Simulation summary

Sc₂AsSb (space group No. 166), (112̄0) surface plane, 5.9 Å film / HSE06 / theoretical band gap: 0.00 eV
Zn₄CaSr₅ (space group No. 123) / LDA / volume: 29.4 Å³ per atom